Computed values

Q: What does HSE06 give for a neutral O-site vacancy (next to 2 Ni and 2 Zn) in NiO4Zn2 (Imma) (28-atom cell)?
A: The D(E) averaged from about 0.4 eV below to about 0.4 eV above EF is 0.016 states/eV per atom, the net spin magnetization integrated over the cell is 2 μB and the largest single-site spin moment (m_max) is 0.802 μB.

Q: What does PBEsol give for a neutral O self-interstitial in Ba3Bi4O12 (Im-3) (38-atom cell)?
A: The D(E) averaged from about 0.4 eV below to about 0.4 eV above EF is 0.096 states/eV per atom.